Computed values

Compound	System	Method	Remark	Adsorption energy before reaction (negative if bound) [eV]	Reaction energy (from the separated reactants to the separated products) [eV]	Reaction energy (from the separated reactants to the separated products, at the best site found) [eV]	Reaction energy (from the separated reactants to the adsorbed products, before desorption) [eV]	Desorption energy of the gaseous product [eV]
SiO2(101) (α-cristobalite, 4.9 single silanols/nm²)	reaction O-H* + Ti(OMe)4 → O-Ti(OMe)3* + MeOH (first ligand exchange), cell area 1.63 nm²	RPBE//r²SCAN+rVV10	not checked against measurements	0.56	0.14	-0.02	0.11	0.03